Crystal & Case & Theory & Remark & Core-level Zn 2p3/2 binding-energy shift (relative to the substrate's own line) [eV] \\
\hline
wurtzite ZnO(10-10) bearing 11.9 F per nm² after fluorination & surface Zn atom (bonded to 3 F and O, and to F of the adsorbate; 1.2 Å below the adsorbate-free surface's top heavy atom) beside reacted NF3 (split into NO (with O from the slab, with no bond to the surface) and 3 × F (on Zn)), adsorbed at an areal density of 0.75/nm² & PBEsol ΔSCF on r2SCAN+rVV10 geometries & its lab check passed, but had no case like this; the surface is metastable, as it has a lower form; other products may be lower & 0.53 \\